Simulation summary

Task: estimate the DD-r2SCAN result for a La_{Hf}-Ta_{Hf} pair in orthorhombic hafnia (HfO₂) [Pca2₁, #29] (in its lowest form at each charge) (remark: not checked against measurements).
Answer: defect relaxation volume in charge state -1 at EF = E_VBM 13.2 Å^3 and trace of the relaxation volume tensor for q = -1, EF at the CBM 11.4 Å^3

Task: estimate the HSE06 result for a Sc_{Hf}-Hᵢ pair in ordered Hf₀.₅Zr₀.₅O₂ [Pc, #7] (an ordered alloy, in its lowest form at each charge) (remark: not checked against measurements).
Answer: defect relaxation volume in charge state -2 at EF = E_VBM 4.0 Å^3, trace of the relaxation volume tensor for q = -2, EF at the CBM 0.5 Å^3, change in formation energy per unit tensile biaxial strain in the (001) plane for charge state -2 with the Fermi level at the valence band maximum -17 meV/% and dE^f/dε under [100] uniaxial tension, charge state -2, EF = EV 62 meV/%

Task: estimate the r2SCAN result for a C_{Si}-P_{Si} pair in 4H-silicon carbide (in its lowest form at each charge) (remark: not checked against measurements).
Answer: defect relaxation volume in charge state -1 at EF = E_VBM -6.7 Å^3, trace of the relaxation volume tensor for q = -1, EF at the CBM -7.1 Å^3, change in formation energy per unit tensile biaxial strain in the (001) plane for charge state -1 with the Fermi level at the valence band maximum 133 meV/%, lowest slope of formation energy vs. tensile strain among defect orientations, uniaxial stress along [100], charge -1, Fermi level at the valence band maximum -19 meV/% and max. dE_f/dε over orientations (uniaxial stress ∥ [100], tensile ε > 0, q = -1, EF = E_VBM) 173 meV/%

Task: estimate the DD-r2SCAN result for B on Si's site next to N on O's site in α-quartz SiO2 [P3221] (in its lowest form at each charge) (remark: not checked against measurements).
Answer: defect relaxation volume in charge state -1 at EF = E_VBM -11.1 Å^3 and trace of the relaxation volume tensor for q = -1, EF at the CBM -31.8 Å^3

Q: What does DD-r2SCAN give for a Zn_{Si}-Crᵢ pair in silicon (Si) (in its lowest form at each charge)?
A: The relaxation volume in charge state 0 is 8.4 Å^3, the lower bound over defect orientations of the formation energy change per unit tensile biaxial strain in the (001) plane, defect charge 0 is -85 meV/%, the upper bound over defect orientations of the formation energy change per unit tensile biaxial strain in the (001) plane, defect charge 0 is -26 meV/%, the strain sensitivity of the defect formation energy under [110] uniaxial tensile stress, signed minimum over orientations (q = 0) is -51 meV/% and the maximum ∂E_form/∂ε over orientations, uniaxial tension along [110] with lateral relaxation, charge state 0 is 13 meV/%.

Q: What does DD-r2SCAN give for a Hf_{Al}-N_{O} pair in sapphire (aluminum oxide) (in its lowest form at each charge) (remark: not checked against measurements)?
A: The relaxation volume in charge state 0 is 12.3 Å^3, the slope of the defect formation energy versus biaxial strain in the (001) plane (tensile positive) for charge state 0 is -371 meV/%, the strain sensitivity of the defect formation energy under [100] uniaxial tensile stress, signed minimum over orientations (q = 0) is -137 meV/% and the maximum ∂E_form/∂ε over orientations, uniaxial tension along [100] with lateral relaxation, charge state 0 is -121 meV/%.